Q: What does r2SCAN give for a neutral O monovacancy (site 1 of 10) in TaNbV₂O₁₀ (P1) (cell size N_atoms = 28)?
A: The total spin magnetic moment of the cell is 2 μ_B and the largest on-site spin moment is 0.803 μ_B.

Q: What does LDA+U give for a neutral Hg monovacancy in HgMnO₃ (R-3) (cell size N_atoms = 40)?
A: The total spin magnetic moment of the cell is 1.902 μ_B and the largest on-site spin moment is 2.849 μ_B.

Q: What does TASK give for Mo substituting for Te in α-TeO2 (P41212) (25% Mo)?
A: The total spin magnetic moment of the cell is 2.005 μ_B and the largest on-site spin moment is 1.767 μ_B.

Q: What does LDA give for Ge-site Co in stannite-type Cu₂ZnGeSe₄ (site fraction 1/4) (remark: doubtful: the moment doesn't fit the electron count, so bands are partly filled on this k-mesh)?
A: The total spin magnetic moment of the cell is 2.125 μ_B and the largest on-site spin moment is 1.683 μ_B.

Q: What does r2SCAN give for Al-site Hg in In₂CrAlO₆ (R3) (site fraction 1/4)?
A: The total spin magnetic moment of the cell is 11 μ_B and the largest on-site spin moment is 2.584 μ_B.

Q: What does BEEF-vdW give for a neutral Cu interstitial defect in LaCrF₆ (Fm-3m) (cell size N_atoms = 32)?
A: The total spin magnetic moment of the cell is 13 μ_B and the largest on-site spin moment is 2.801 μ_B.

Task: estimate the LDA result for Mg-site Ni in Mg₂GeO₄ (I4₁/amd) (site fraction 1/8).
Answer: total spin magnetic moment of the cell 2 μ_B and largest on-site spin moment 1.522 μ_B

Task: estimate the mBEEF result for Se-site Sb in Ag₂InGaSe₂Te₂ (C2) (site fraction 1/8).
Answer: total spin magnetic moment of the cell 0.973 μ_B and largest on-site spin moment 0.193 μ_B

Q: What does BEEF-vdW give for a neutral Se monovacancy (next to 1 Sn and 2 Ti) in a sheet of ZrTi₂Sn₂Se₁₀ (cell size N_atoms = 30)?
A: The total spin magnetic moment of the cell is 1.992 μ_B and the largest on-site spin moment is 0.480 μ_B.

Task: estimate the HSE06 result for S-site P (site 4 of 4) in Zr₂CoS₄ (Cm) (dopant: P, 12.5%).
Answer: total spin magnetic moment of the cell 3.005 μ_B and largest on-site spin moment 1.870 μ_B

Q: What does HSE06 give for Ir-site Mn in Ir₄Cu₃O₁₂ (Im-3) (site fraction 1/8) (remark: doubtful)?
A: The total spin magnetic moment of the cell is 1.998 μ_B.

Task: estimate the r2SCAN result for a neutral O monovacancy (3-fold site) in BaFeS₂O₈ (P-3) (cell size N_atoms = 36).
Answer: total spin magnetic moment of the cell 12 μ_B and largest on-site spin moment 3.531 μ_B

Q: What does PBEsol give for a neutral Ga monovacancy (next to 4 As) in InGa₂N₂As (P3m1) (cell size N_atoms = 48) (remark: doubtful)?
A: The total spin magnetic moment of the cell is 0.333 μ_B and the largest on-site spin moment is 0.048 μ_B.

Task: estimate the PBEsol+U result for Ga-site Ti in rhombohedral LaGaO₃ (R-3c) (dopant: Ti, 12.5%).
Answer: total spin magnetic moment of the cell 0.999 μ_B and largest on-site spin moment 0.873 μ_B

Task: estimate the PBEsol result for Pt-site Ga in CsHPtF₆ (C2) (site fraction 1/4).
Answer: total spin magnetic moment of the cell 1 μ_B and largest on-site spin moment 0.173 μ_B

Task: estimate the HISS result for neutral Mg on the P site in a sheet of CaMgP₂Se₆ (cell size N_atoms = 30) (remark: doubtful).
Answer: total spin magnetic moment of the cell 3 μ_B